formula & system & method & remark & In 3d XPS binding energy shift vs. the mean over In atoms in the defect-free film [eV] \\
\hline
reduced-density amorphous InGaZnO₄ (ρ = 4.75 g cm⁻³) & In atom (neighbours O at 2.11, 2.14, 2.32, 2.43 and 2.56 Å; H at 1.79 Å; nearest metal Ga at 3.01 Å; 1.79 Å from the defect) at interstitial H (charge -1; as H on metal; nearest metals In at 1.8 Å, Ga at 2.8 Å, In at 3.1 Å, In at 3.1 Å and Zn at 3.2 Å) & r²SCAN ΔSCF & not checked against measurements; a learned potential made the glass; usually not the lowest form at this charge; without the cell's charged background, about 0.2 eV higher per unit of positive charge & -0.08 \\